Relaxed structures from a DFT study of Ga on As's site at the Ga core of the Lomer edge dislocation in GaAs (F-43m)

They can include metastable forms and reference structures, such as a clean host or a free molecule. Learned potentials proposed many of the starting structures, and made any amorphous part.

The defect in the dipole's cell (As279Ga281), relaxed in r2SCAN:
560
Lattice="19.9079 -20.1493 -2.0116 19.9108 20.1493 1.9971 0 0 16.0337" pbc="T T T"
Ga 19.943 -18.005 -0.009
As 22.035 -16.572 -0.01
As 18.068 -16.512 -0.008
Ga 20.438 -12.25 -0.009
Ga 24.426 -12.284 -0.012
Ga 16.544 -12.141 -0.007
Ga 12.631 -11.977 -0.005
As 26.493 -10.861 -0.012
As 18.53 -10.754 -0.008
As 22.45 -10.811 -0.011
As 10.615 -10.673 -0.004
As 14.637 -10.677 -0.007
Ga 8.63 -6.676 -0.003
Ga 12.601 -6.675 -0.006
Ga 16.5 -6.563 -0.006
Ga 20.37 -6.478 -0.009
Ga 24.375 -6.463 -0.011
Ga 28.468 -6.372 -0.011
Ga 32.583 -6.372 -0.011
As 10.615 -5.367 -0.003
As 6.726 -5.224 -0.002
As 14.505 -5.224 -0.004
As 18.36 -5.041 -0.008
As 22.317 -5.025 -0.009
As 26.356 -4.972 -0.011
As 34.694 -4.972 -0.012
As 30.525 -4.85 -0.011
Ga 9.393 -1.228 -0.003
Ga 11.838 -1.228 -0.004
Ga 5.536 -0.84 -0.012
Ga 15.693 -0.839 -0.012
Ga 1.535 -0.742 -0.001
Ga 19.695 -0.742 -0.006
Ga 23.73 -0.698 -0.009
Ga 37.32 -0.698 -0.014
Ga 27.82 -0.62 -0.01
Ga 33.232 -0.619 -0.012
As 19.548 -19.406 1.996
Ga 18.289 -15.096 1.995
Ga 22.253 -15.145 1.99
As 20.326 -13.673 1.995
As 24.344 -13.741 1.989
As 16.475 -13.518 1.997
Ga 18.531 -9.36 1.996
Ga 22.454 -9.367 1.994
Ga 26.493 -9.38 1.995
Ga 30.525 -9.39 1.991
Ga 10.615 -9.331 2
Ga 14.628 -9.332 1.998
As 8.605 -8.018 2.002
As 12.624 -8.017 1.999
As 16.579 -7.932 1.998
As 20.471 -7.9 1.996
As 24.458 -7.921 1.995
As 28.509 -7.868 1.994
Ga 10.615 -4.034 2
Ga 6.843 -3.859 2.001
Ga 14.388 -3.859 1.999
Ga 18.165 -3.629 1.997
Ga 22.131 -3.594 1.996
Ga 26.221 -3.517 1.994
Ga 34.83 -3.517 1.993
Ga 30.526 -3.357 1.993
As 8.795 -2.515 1.999
As 12.435 -2.516 2.001
As 5.107 -2.224 2.001
As 16.123 -2.223 1.999
As 20.052 -2.15 1.998
As 24.061 -2.117 1.996
As 36.989 -2.117 1.99
As 28.224 -2.022 1.994
As 32.827 -2.021 1.992
Ga 8.251 1.894 1.993
Ga 12.979 1.896 2.006
Ga 4.052 2.1 2
Ga 17.181 2.1 2
Ga 21.197 2.144 1.997
Ga 25.132 2.206 1.996
Ga 35.92 2.206 1.99
Ga 28.793 2.682 1.994
Ga 32.258 2.682 1.992
Ga 10.614 2.882 2
As 6.244 3.418 1.997
As 14.988 3.418 2.003
As 19.105 3.577 1.999
As 23.073 3.636 1.997
As 26.771 3.933 1.994
As 34.28 3.934 1.991
As 30.526 4.279 1.993
Ga 8.578 7.757 1.999
Ga 12.656 7.757 2.002
Ga 16.716 7.865 2.001
Ga 20.705 7.898 1.998
Ga 24.597 8.008 1.996
Ga 28.511 8.172 1.994
As 10.617 9.257 2
As 14.648 9.289 2.001
As 18.692 9.337 2
As 22.611 9.396 1.996
As 26.504 9.471 1.995
Ga 24.642 13.586 1.996
Ga 16.767 13.686 2
Ga 20.771 13.671 1.997
As 18.824 15.124 1.998
As 22.781 15.108 1.995
Ga 10.62 4.763 3.905
Ga 19.948 -18.005 3.998
As 22.041 -16.568 3.996
As 18.071 -16.512 4
Ga 20.439 -12.251 3.999
Ga 24.43 -12.288 3.994
Ga 16.545 -12.141 4.001
Ga 12.631 -11.977 4.003
As 26.5 -10.871 3.998
As 18.532 -10.754 4.001
As 22.453 -10.814 3.997
As 10.615 -10.673 4.004
As 14.638 -10.677 4.002
Ga 8.63 -6.676 4.006
Ga 12.601 -6.675 4.003
Ga 16.5 -6.563 4.002
Ga 20.37 -6.477 4.001
Ga 24.376 -6.464 4
Ga 28.468 -6.373 3.998
Ga 32.583 -6.373 3.998
As 10.615 -5.367 4.003
As 6.726 -5.224 4.004
As 14.505 -5.224 4.002
As 18.36 -5.04 4.002
As 22.318 -5.025 4.001
As 26.356 -4.972 3.999
As 34.694 -4.973 3.997
As 30.525 -4.851 3.998
Ga 9.392 -1.227 4.004
Ga 11.837 -1.229 4.003
Ga 5.537 -0.84 4.012
Ga 15.694 -0.839 4.012
Ga 1.537 -0.742 4.006
Ga 19.696 -0.742 4.001
Ga 23.73 -0.697 4
Ga 37.321 -0.697 3.994
Ga 27.82 -0.619 3.998
Ga 33.232 -0.619 3.996
As 7.699 0.499 3.981
As 13.531 0.496 3.99
As 3.667 0.687 4.002
As 17.565 0.686 4
As 21.592 0.743 4.001
As 25.625 0.817 4
As 35.427 0.818 3.994
As 29.282 1.345 3.998
As 31.769 1.345 3.996
Ga 6.391 4.891 3.978
Ga 14.843 4.891 3.982
Ga 18.888 5.005 3.999
Ga 22.853 5.052 4.001
Ga 26.681 5.306 3.999
Ga 34.372 5.307 3.995
Ga 30.526 5.579 3.997
As 8.55 6.251 3.996
As 12.684 6.253 4.002
As 16.797 6.407 4.002
As 20.816 6.475 4.002
As 24.666 6.631 4
As 28.517 6.838 3.998
As 32.535 6.838 3.996
Ga 14.649 10.769 4.008
Ga 18.688 10.781 4.004
Ga 22.611 10.789 4.001
Ga 26.513 10.816 4
As 16.684 12.228 4.005
As 20.67 12.248 4.002
As 24.563 12.216 4
As 12.632 12.281 4.006
Ga 22.976 16.519 4
Ga 19.011 16.555 4.002
As 21.089 17.999 4
As 10.615 3.091 5.909
As 19.554 -19.405 6.004
Ga 18.291 -15.096 6.004
Ga 22.257 -15.145 6.001
As 20.329 -13.674 6.003
As 24.347 -13.741 5.999
As 16.476 -13.519 6.006
Ga 18.532 -9.361 6.005
Ga 22.456 -9.369 6.003
Ga 26.497 -9.388 6.004
Ga 30.525 -9.395 6.002
Ga 10.616 -9.331 6.009
Ga 14.628 -9.332 6.006
As 8.606 -8.017 6.01
As 12.624 -8.017 6.008
As 16.579 -7.933 6.006
As 20.473 -7.901 6.005
As 24.461 -7.925 6.004
As 28.51 -7.872 6.003
Ga 10.614 -4.036 6.007
Ga 6.84 -3.865 6.009
Ga 14.39 -3.864 6.006
Ga 18.168 -3.632 6.01
Ga 22.13 -3.593 6.004
Ga 26.221 -3.517 6.003
Ga 34.83 -3.517 6.001
Ga 30.526 -3.357 6.002
As 8.791 -2.519 6.003
As 12.438 -2.52 6.005
As 5.108 -2.226 6.014
As 16.123 -2.226 6.013
As 20.051 -2.148 6.005
As 24.06 -2.116 6.004
As 36.991 -2.116 5.999
As 28.224 -2.021 6.003
As 32.828 -2.021 6.001
Ga 8.162 1.885 5.97
Ga 13.067 1.885 5.976
Ga 4.05 2.092 6.003
Ga 17.183 2.092 6
Ga 21.193 2.145 6.004
Ga 25.13 2.206 6.004
Ga 35.922 2.207 5.998
Ga 28.792 2.682 6.002
Ga 32.259 2.682 6
As 6.236 3.462 5.998
As 14.995 3.461 6.001
As 19.099 3.581 6.005
As 23.069 3.636 6.005
As 26.77 3.933 6.003
As 34.281 3.933 6
As 30.526 4.279 6.001
Ga 8.591 7.742 6.01
Ga 12.644 7.744 6.014
Ga 16.712 7.861 6.006
Ga 20.703 7.898 6.006
Ga 24.596 8.008 6.004
Ga 28.511 8.171 6.003
As 10.617 9.252 6.008
As 14.641 9.279 6.012
As 18.688 9.334 6.008
As 22.61 9.395 6.005
As 26.503 9.471 6.004
Ga 24.642 13.586 6.004
Ga 16.767 13.685 6.01
Ga 20.771 13.671 6.007
As 18.824 15.124 6.007
As 22.781 15.108 6.005
Ga 19.95 -18.004 8.008
As 22.044 -16.567 8.007
As 18.073 -16.512 8.008
Ga 20.441 -12.252 8.008
Ga 24.433 -12.289 8.005
Ga 16.546 -12.142 8.01
Ga 12.631 -11.978 8.011
As 26.511 -10.886 8.005
As 18.533 -10.755 8.009
As 22.455 -10.816 8.006
As 10.615 -10.674 8.012
As 14.638 -10.679 8.01
Ga 8.63 -6.676 8.015
Ga 12.6 -6.676 8.012
Ga 16.5 -6.565 8.01
Ga 20.371 -6.479 8.01
Ga 24.375 -6.464 8.006
Ga 28.468 -6.373 8.006
Ga 32.583 -6.373 8.006
As 10.615 -5.365 8.013
As 6.726 -5.226 8.014
As 14.505 -5.226 8.011
As 18.36 -5.042 8.013
As 22.317 -5.025 8.008
As 26.356 -4.972 8.006
As 34.695 -4.973 8.005
As 30.525 -4.851 8.005
Ga 9.397 -1.248 8.009
Ga 11.832 -1.25 8.009
Ga 5.551 -0.828 8.01
Ga 15.679 -0.827 8.009
Ga 1.541 -0.743 8.014
Ga 19.691 -0.743 8.009
Ga 23.727 -0.697 8.008
Ga 37.324 -0.697 8.003
Ga 27.819 -0.619 8.007
Ga 33.233 -0.618 8.004
As 7.754 0.524 8.002
As 13.475 0.523 8.009
As 3.678 0.693 8.012
As 17.554 0.693 8.009
As 21.586 0.745 8.009
As 25.623 0.818 8.009
As 35.429 0.819 8.002
As 29.282 1.345 8.006
As 31.77 1.345 8.005
Ga 10.616 4.647 7.972
Ga 6.4 4.9 8.005
Ga 14.832 4.9 8.007
Ga 18.884 5.004 8.01
Ga 22.85 5.052 8.009
Ga 26.679 5.306 8.007
Ga 34.372 5.306 8.004
Ga 30.526 5.578 8.005
As 8.576 6.214 8.001
As 12.655 6.215 8.004
As 16.793 6.407 8.011
As 20.812 6.474 8.01
As 24.664 6.63 8.008
As 28.516 6.837 8.007
As 32.536 6.838 8.004
Ga 14.646 10.762 8.018
Ga 18.686 10.779 8.012
Ga 22.61 10.788 8.009
Ga 26.513 10.816 8.009
As 16.681 12.224 8.015
As 20.669 12.247 8.011
As 24.563 12.216 8.008
As 12.632 12.278 8.014
Ga 22.974 16.516 8.012
Ga 19.012 16.556 8.011
As 21.092 18.001 8.008
As 19.554 -19.405 10.013
Ga 18.291 -15.096 10.013
Ga 22.258 -15.145 10.013
As 20.329 -13.674 10.012
As 24.348 -13.741 10.011
As 16.476 -13.519 10.014
Ga 18.531 -9.362 10.013
Ga 22.456 -9.37 10.01
Ga 26.496 -9.387 10.005
Ga 30.525 -9.395 10.009
Ga 10.615 -9.332 10.017
Ga 14.628 -9.334 10.014
As 8.606 -8.018 10.018
As 12.624 -8.018 10.015
As 16.579 -7.934 10.014
As 20.473 -7.904 10.012
As 24.461 -7.925 10.008
As 28.51 -7.872 10.008
Ga 10.615 -4.033 10.017
Ga 6.841 -3.866 10.018
Ga 14.39 -3.866 10.015
Ga 18.162 -3.627 10.014
Ga 22.129 -3.594 10.012
Ga 26.22 -3.517 10.01
Ga 34.831 -3.517 10.009
Ga 30.526 -3.357 10.009
As 8.789 -2.516 10.016
As 12.441 -2.518 10.018
As 5.12 -2.216 10.017
As 16.111 -2.215 10.017
As 20.048 -2.147 10.014
As 24.058 -2.116 10.012
As 36.992 -2.116 10.007
As 28.223 -2.021 10.01
As 32.828 -2.021 10.008
Ga 8.179 1.901 10.015
Ga 13.052 1.901 10.02
Ga 4.053 2.094 10.019
Ga 17.179 2.094 10.016
Ga 21.191 2.145 10.014
Ga 25.129 2.206 10.013
Ga 35.923 2.207 10.006
Ga 28.792 2.683 10.01
Ga 32.259 2.682 10.009
As 10.616 3.1 10.018
As 6.241 3.464 10.016
As 14.991 3.463 10.019
As 19.096 3.582 10.016
As 23.067 3.636 10.014
As 26.769 3.933 10.011
As 34.282 3.933 10.008
As 30.526 4.279 10.01
Ga 8.604 7.717 10.016
Ga 12.63 7.716 10.019
Ga 16.708 7.859 10.017
Ga 20.701 7.897 10.015
Ga 24.595 8.007 10.013
Ga 28.51 8.171 10.011
As 10.617 9.244 10.017
As 14.63 9.263 10.018
As 18.686 9.332 10.016
As 22.608 9.394 10.013
As 26.502 9.47 10.012
Ga 24.642 13.584 10.012
Ga 16.768 13.685 10.017
Ga 20.77 13.669 10.016
As 18.825 15.125 10.015
As 22.782 15.106 10.016
Ga 19.948 -18.004 12.018
As 22.042 -16.568 12.017
As 18.072 -16.512 12.017
Ga 20.439 -12.251 12.016
Ga 24.43 -12.288 12.017
Ga 16.545 -12.142 12.018
Ga 12.631 -11.978 12.02
As 26.5 -10.87 12.01
As 18.531 -10.755 12.017
As 22.453 -10.815 12.015
As 10.615 -10.674 12.021
As 14.638 -10.679 12.018
Ga 8.63 -6.677 12.021
Ga 12.6 -6.676 12.019
Ga 16.5 -6.566 12.018
Ga 20.371 -6.479 12.014
Ga 24.376 -6.465 12.012
Ga 28.468 -6.373 12.013
Ga 32.583 -6.373 12.013
As 10.615 -5.365 12.021
As 6.726 -5.226 12.023
As 14.505 -5.226 12.02
As 18.359 -5.042 12.015
As 22.317 -5.025 12.015
As 26.356 -4.972 12.013
As 34.694 -4.972 12.012
As 30.525 -4.851 12.013
Ga 9.398 -1.248 12.025
Ga 11.833 -1.248 12.026
Ga 5.551 -0.828 12.025
Ga 15.679 -0.828 12.024
Ga 1.541 -0.743 12.025
Ga 19.691 -0.743 12.019
Ga 23.727 -0.698 12.017
Ga 37.324 -0.697 12.011
Ga 27.819 -0.619 12.015
Ga 33.233 -0.619 12.013
As 7.754 0.523 12.025
As 13.476 0.524 12.033
As 3.677 0.693 12.025
As 17.553 0.693 12.021
As 21.585 0.744 12.018
As 25.623 0.818 12.017
As 35.429 0.819 12.011
As 29.282 1.345 12.014
As 31.769 1.345 12.013
Ga 6.4 4.9 12.028
Ga 14.832 4.899 12.03
Ga 18.884 5.004 12.022
Ga 22.85 5.052 12.019
Ga 26.679 5.306 12.016
Ga 34.372 5.306 12.012
Ga 30.526 5.578 12.014
As 8.577 6.215 12.031
As 12.656 6.214 12.034
As 16.793 6.407 12.023
As 20.812 6.474 12.019
As 24.664 6.63 12.017
As 28.516 6.837 12.015
As 32.536 6.838 12.013
Ga 14.645 10.761 12.018
Ga 18.685 10.778 12.02
Ga 22.61 10.787 12.017
Ga 26.513 10.815 12.016
As 16.681 12.224 12.019
As 20.667 12.245 12.018
As 24.562 12.215 12.016
As 12.632 12.278 12.02
Ga 22.98 16.522 12.017
Ga 19.014 16.556 12.019
As 21.094 18.003 12.017
Ga 10.616 4.646 12.065
As 19.547 -19.406 14.021
Ga 18.289 -15.096 14.021
Ga 22.253 -15.144 14.023
As 20.325 -13.674 14.02
As 24.343 -13.741 14.021
As 16.474 -13.519 14.022
Ga 18.531 -9.361 14.021
Ga 22.454 -9.367 14.018
Ga 26.493 -9.38 14.015
Ga 30.525 -9.39 14.02
Ga 10.615 -9.331 14.025
Ga 14.628 -9.333 14.022
As 8.606 -8.017 14.026
As 12.624 -8.017 14.023
As 16.579 -7.933 14.023
As 20.471 -7.901 14.02
As 24.458 -7.921 14.017
As 28.51 -7.868 14.017
Ga 10.615 -4.036 14.026
Ga 6.841 -3.865 14.027
Ga 14.391 -3.864 14.024
Ga 18.168 -3.633 14.018
Ga 22.131 -3.595 14.02
Ga 26.221 -3.517 14.018
Ga 34.83 -3.518 14.017
Ga 30.526 -3.358 14.018
As 8.792 -2.519 14.029
As 12.439 -2.521 14.031
As 5.107 -2.227 14.02
As 16.123 -2.225 14.02
As 20.051 -2.149 14.023
As 24.06 -2.117 14.02
As 36.99 -2.117 14.015
As 28.224 -2.022 14.019
As 32.827 -2.021 14.017
Ga 4.05 2.092 14.034
Ga 17.182 2.092 14.031
Ga 21.193 2.144 14.024
Ga 25.13 2.205 14.022
Ga 35.922 2.207 14.015
Ga 28.792 2.682 14.019
Ga 32.259 2.682 14.017
As 6.237 3.461 14.033
As 14.995 3.461 14.036
As 19.099 3.581 14.026
As 23.069 3.636 14.023
As 26.77 3.933 14.02
As 34.281 3.933 14.017
As 30.526 4.279 14.018
Ga 8.59 7.744 14.02
Ga 12.643 7.742 14.024
Ga 16.711 7.86 14.028
Ga 20.703 7.897 14.024
Ga 24.596 8.007 14.021
Ga 28.51 8.171 14.019
As 10.617 9.253 14.026
As 14.641 9.278 14.024
As 18.688 9.334 14.025
As 22.61 9.395 14.022
As 26.503 9.471 14.02
Ga 24.641 13.584 14.02
Ga 16.767 13.685 14.023
Ga 20.77 13.67 14.021
As 18.824 15.124 14.022
As 22.781 15.107 14.018
Ga 8.165 1.885 14.059
Ga 13.068 1.885 14.065
As 10.616 3.091 14.128
As 7.698 0.495 16.043
As 3.665 0.686 16.034
As 17.564 0.687 16.032
As 21.592 0.743 16.027
As 25.625 0.817 16.025
As 35.426 0.818 16.019
As 29.282 1.345 16.023
As 31.769 1.345 16.022
Ga 18.888 5.004 16.032
Ga 22.852 5.052 16.027
Ga 26.68 5.306 16.024
Ga 34.371 5.306 16.021
Ga 30.526 5.578 16.022
As 8.548 6.255 16.032
As 12.684 6.252 16.038
As 16.797 6.408 16.033
As 20.816 6.475 16.028
As 24.666 6.631 16.025
As 28.516 6.838 16.023
As 32.535 6.838 16.021
Ga 14.649 10.769 16.028
Ga 18.688 10.781 16.028
Ga 22.611 10.789 16.026
Ga 26.513 10.816 16.024
As 16.684 12.228 16.027
As 20.67 12.248 16.026
As 24.563 12.217 16.025
As 12.632 12.281 16.029
Ga 22.973 16.516 16.021
Ga 19.011 16.555 16.027
As 21.09 18 16.025
As 13.531 0.499 16.053
Ga 10.614 4.769 16.127
Ga 6.39 4.891 16.052
Ga 14.842 4.89 16.055
